Computed values

* PbBeF6 (P-1): r2SCAN energy relative to competing phases 16 meV per atom
* ordered In0.25Al0.75Bi (P-43m): r2SCAN+rVV10 (remark: with spin-orbit coupling) energy relative to competing phases 54 meV per atom
* BiMoO4 (Cmcm): r2SCAN+rVV10 energy relative to competing phases 14 meV per atom, D(E_F) 0.19 per eV per atom
* LiCo5Mn6Si12N24 (P1): r2SCAN energy relative to competing phases 43 meV per atom, D(E_F) 0.26 per eV per atom
* Fe2SBr2 (Cm): r2SCAN+rVV10 energy relative to competing phases 6 meV per atom
* ordered Rb0.25K0.5Li0.25Ge0.5Si0.5 (Pnma): r2SCAN energy relative to competing phases 3 meV per atom, cohesive energy (E_coh) 2.89 eV per atom
* Li6Ni2CuN3 (R-3): r2SCAN energy relative to competing phases 11 meV per atom, D(E_F) 0.03 per eV per atom
* SnNb2SbO7F (P2_1): HSE06 (remark: with spin-orbit coupling) energy relative to competing phases 42 meV per atom